DFT results

## orthorhombic Hf0.5Zr0.5O2 between W(001) electrodes with 6.0 more O per nm², W atom (bonded to 2 O at 2.05 to 2.07 Å and 6 W at 2.69 to 3.23 Å; bonded to the added O; in the electrode's outer plane that the polarization points towards) at interstitial O (1.9 Å into the orthorhombic Hf0.5Zr0.5O2 from the electrode's outer plane that the polarization points towards) in a stack
r²SCAN ΔSCF results
remark: atoms' shifts narrowly missed their lab check; one small model of the interface; the stack has a lower, rebuilt form; includes a wider rearrangement of the stack
W 4f7/2 core-electron binding energy (CEBE) from the Fermi level, with one-line calibration to experiment: 31.43 eV
W 4f core-level shift relative to the mean binding energy inside the defect-free electrode: 0.45 eV